Simulation summary

According to HSE06 on r²SCAN geometries, an In atom (bonded to 6 O; 3.64 Å from the defect) at interstitial H (charge -1; as H on metal; nearest metals Zn at 1.7 Å, In at 1.9 Å, Zn at 3.0 Å, Ga at 3.3 Å and Ga at 3.5 Å) in amorphous InGaZnO4 of low density (5.53 g/cm³) (remark: such values missed their lab check, which had only other elements; a learned potential made the glass; usually not the lowest form at this charge) has a ¹¹⁵In NQCC (C_Q) of 254 MHz.